Relaxed structures from a DFT study of the aqueous cleavage of the Si-N bond of Si(OH)3-NHBH2 (a cluster model of SiBN) by HF with H3O⁺; 3 further explicit waters, its parts already together

They can include metastable forms and fragments. Learned potentials proposed many of the starting structures.

The reactants' complex (1 B, 1 F, 16 H, 1 N, 7 O and 1 Si atoms, charge +1, singlet), relaxed in B3LYP-D4 in a continuum of water:
27
pbc="F F F"
B -2.357 -1.264 0.279
N -1.795 -1.148 1.562
Si -0.203 -0.601 1.932
O -0.139 -0.573 3.562
O -0.048 0.908 1.268
O 1.005 -1.54 1.376
F -1.737 2.262 0.134
O -0.933 1.629 -2.421
O 0.976 -1.956 -1.336
O 2.275 1.652 0.152
O 1.32 0.533 -2.031
H -3.476 -1.697 0.144
H -1.705 -0.931 -0.683
H -2.364 -1.459 2.35
H 0.694 -0.367 4.011
H 0.843 1.201 0.934
H 1.054 -1.727 0.409
H -1.313 1.878 -1.55
H -1.071 1.708 0.63
H 0.387 0.965 -2.191
H -1.566 1.003 -2.807
H 0.092 -2.284 -1.576
H 1.605 -2.585 -1.725
H 3.089 1.253 0.5
H 2.45 2.607 0.1
H 1.184 -0.445 -1.798
H 1.733 0.978 -1.226
